Calculated properties

At the PBEsol level, CeIrCoO6 (P312, No. 149) (remark: without LO-TO splitting) shows a highest phonon wavenumber at q = 0 (without LO–TO splitting) of 657 cm^-1.
At the HSE06 level, MgLuNO (P4/mmm, No. 123) shows a density ρ of 7.945 g/cm³, an average nearest-neighbor distance ⟨dNN⟩ of 2.233 angstrom, an a-axis lattice constant of 3.276 angstrom, a unit cell dimension c of 4.466 angstrom and an average of the 6 shortest interatomic distances from the Lu site of 2.289 angstrom.
At the HSE06 level, chalcopyrite copper aluminum disulfide (I-42d, No. 122) (uniaxial [001] strain of +1%) shows a calculated bandgap energy of 3.17 eV. Experiment gives unstrained CuAlS2 (chalcopyrite, I-42d) a band gap of 3.5 eV (298 K).
At the PBEsol level, LaPt2Zn3 (P6/mmm) shows a lowest zone-centre optic mode frequency (negative when imaginary) of 88.80 cm^-1, an e-ph resistivity at 300 K (I ∥ ab) of 23.30 μΩ cm, a phonon-induced electrical resistivity in the c direction at 300 K of 6.234 μΩ cm, an electron-phonon coupling constant λ of 0.400 and a mean free path of electrons at 300 K of 9.247 nm.